## HfZrWC (P-6m2)
RPBE results
density of states within about 0.2 eV of the Fermi level: 0.897 states/eV per atom

## CSi3 (R3m, #160)
DFT (PBEsol) results
density of states within about 0.2 eV of the Fermi level: 0.231 states/eV per atom
mean Fermi velocity: 8.250 10⁵ m/s

## MoSnS4, atomically thin sheet
DFT (PBEsol) results
density of states within about 0.2 eV of the Fermi level: 0.400 states/eV per atom

## LiHg (P-6m2, #187)
DFT (PBE) results
density of states within about 0.2 eV of the Fermi level: 0.431 states/eV per atom
mean Fermi velocity: 9.228 10⁵ m/s

## PtPdSi (Amm2, #38), +1.6% (001) biaxial strain
DFT-LDA results
density of states within about 0.2 eV of the Fermi level: 0.222 states/eV per atom

## AgSb3 (Pm-3m)
DFT-LDA results
remark: doubtful
density of states within about 0.2 eV of the Fermi level: 0.616 states/eV per atom
mean Fermi velocity: 6.278 10⁵ m/s

## Pb2Si2CGe3 (Pm, #6), same cell size and shape as Sn2Si2CGe3
r²SCAN+rVV10 results
density of states within about 0.2 eV of the Fermi level: 0.074 states/eV per atom

## CrMoN2 (P-3m1)
r²SCAN+SOC results
remark: doubtful
density of states within about 0.2 eV of the Fermi level: 0.650 states/eV per atom
mean Fermi velocity: 4.518 10⁵ m/s

## MoReS3Te (P3m1, #156)
PBE+D3(BJ) results
density of states within about 0.2 eV of the Fermi level: 0.352 states/eV per atom

## Sn2Si (Imma, #74)
SCAN results
density of states within about 0.2 eV of the Fermi level: 0.068 states/eV per atom

## Cr3Si-type Ti3Hg
r2SCAN meta-GGA results
density of states within about 0.2 eV of the Fermi level: 0.756 states/eV per atom

## rock-salt InN (Fm-3m)
DFT (PBEsol) results
density of states within about 0.2 eV of the Fermi level: 0.022 states/eV per atom

## Ni8PI (P-4), on the lattice of Pd8PI
DFT-LDA results
density of states within about 0.2 eV of the Fermi level: 1.606 states/eV per atom
spin polarisation near the Fermi level: -54.49 %
largest spin moment on one atom: 0.425 μB

## Ru3Ir2Co (P-3m1, #164), uniaxial strain ∥ [0001]: +1.5%
PW91 results
density of states within about 0.2 eV of the Fermi level: 1.067 states/eV per atom
spin polarisation near the Fermi level: -10.01 %
largest spin moment on one atom: 1.388 μB

## tantalum nitride (P6_3mc, #186)
DFT (PBE) results
density of states within about 0.2 eV of the Fermi level: 0.212 states/eV per atom
energy relative to the P-62m structure: 406.5 meV/atom

## Pt4Pd2Si3 (Amm2, #38), +1.12% shear deformation between [010] and [100]
r2SCAN meta-GGA results
density of states within about 0.2 eV of the Fermi level: 0.219 states/eV per atom

## Na3SeS2 (P4/mmm, #123)
r2SCAN meta-GGA results
density of states within about 0.2 eV of the Fermi level: 0.295 states/eV per atom

## CoPdPt (I4mm, #107)
vdW-DF-C09 results
density of states within about 0.2 eV of the Fermi level: 0.995 states/eV per atom
mean Fermi velocity: 3.748 10⁵ m/s
spin polarisation near the Fermi level: -64.13 %
largest spin moment on one atom: 1.968 μB

## TiCoNiAl (P4mm, #99)
DFT (PBEsol) results
density of states within about 0.2 eV of the Fermi level: 0.847 states/eV per atom
mean Fermi velocity: 2.623 10⁵ m/s
spin polarisation near the Fermi level: 3.91 %
largest spin moment on one atom: 0.618 μB

## Ag2PdAl (P3m1), at 2.5 GPa
DFT (PBEsol) results
density of states within about 0.2 eV of the Fermi level: 0.368 states/eV per atom

## ZrSeTe, atomically thin sheet, -2% in-plane uniaxial strain perpendicular to the shortest lattice vector
DFT-LDA results
density of states within about 0.2 eV of the Fermi level: 0.309 states/eV per atom
energy relative to the unstrained cell: 1.807 meV/atom
uniaxial stress, positive in tension: -0.829 N/m

## SnGe7 (Pmm2, #25)
GFN1-xTB (tight binding) results
density of states within about 0.2 eV of the Fermi level: 0.029 states/eV per atom

## BiTe3 (R3m, #160)
SCAN results
density of states within about 0.2 eV of the Fermi level: 0.630 states/eV per atom
mean Fermi velocity: 7.908 10⁵ m/s

## Mo2NbN3 (P-6, #174)
DFT (PBEsol) results
density of states within about 0.2 eV of the Fermi level: 0.781 states/eV per atom

## MoMnP2Br2 (P-6m2, #187), same cell size and shape as MoReP2Br2
PBE+D3(BJ) results
density of states within about 0.2 eV of the Fermi level: 0.871 states/eV per atom
largest spin moment on one atom: 0.448 μB

## Al3In (I4/mmm), +2% biaxial strain in the (001) plane, other dimensions held
RPBE results
density of states within about 0.2 eV of the Fermi level: 0.469 states/eV per atom
mean Fermi velocity: 13.40 10⁵ m/s
energy relative to the unstrained cell: 5.350 meV/atom
mean in-plane stress, positive in tension: 2.087 GPa

## Ga2NP (P-6m2, #187)
PBE+D3(BJ) results
density of states within about 0.2 eV of the Fermi level: 0.068 states/eV per atom

## VMoN2 (R-3m, #166), same cell size and shape as TiMoN2
DFT (PBEsol) results
density of states within about 0.2 eV of the Fermi level: 0.835 states/eV per atom
mean Fermi velocity: 4.032 10⁵ m/s

## CrTaNb2N4 (R-3m, #166)
DFT-LDA results
density of states within about 0.2 eV of the Fermi level: 0.481 states/eV per atom
spin polarisation near the Fermi level: 6.76 %
largest spin moment on one atom: 2.039 μB

## FeSe (P4/nmm), on the lattice of FeS
revTPSS results
density of states within about 0.2 eV of the Fermi level: 0.823 states/eV per atom
mean Fermi velocity: 2.370 10⁵ m/s

## PtTe, atomically thin sheet
DFT-LDA results
density of states within about 0.2 eV of the Fermi level: 0.606 states/eV per atom

## Ag2PdSn (Pm, #6), -3% strain along [001], no Poisson relaxation
DFT (PBE) results
density of states within about 0.2 eV of the Fermi level: 0.373 states/eV per atom
energy relative to the unstrained cell: 7.589 meV/atom
uniaxial stress, positive in tension: -4.655 GPa